| compound | system | theory | remark | result |
|---|---|---|---|---|
| bare β-Si3N4(0001) | Hf atom (bonded to 4 N, and to 3 N of the surface) of intact adsorbed Hf(NEtMe)4, coverage 0.67 per nm² | r²SCAN on r²SCAN+rVV10 geometries | the surface is metastable, as it has a lower form; partly dissociated, with a bond stretched by over 18% | Bader charge of Hf (ground state) 2.45 e |
| polar orthorhombic (Pca21) Hf0.5Zr0.5O2 with Tb on 18.8% of the cation sites and compensating vacancies on 4.69% of the O sites | stress-free, one quasi-random Hf13Zr13Tb6O61 cell | HSE06 | not checked against measurements; the polar phase is strongly distorted; a more distorted form of the stress-free polar phase is lower; 4f levels left out | theoretical band gap (counting any defect levels) 5.4 eV |